Simulation summary

* BeZnCuGaS4 (space group I-4): HSE12s orientationally averaged effective hole mass (harmonic average) 0.526 mₑ, mixing enthalpy with respect to I-42m Be2CuGaS4 and I-42m Zn2CuGaS4 -3.809 meV atom⁻¹
* Zn3Cd5S8 (space group Pm): SevenNet-l3i5 (machine-learned potential) incompressibility 59 GPa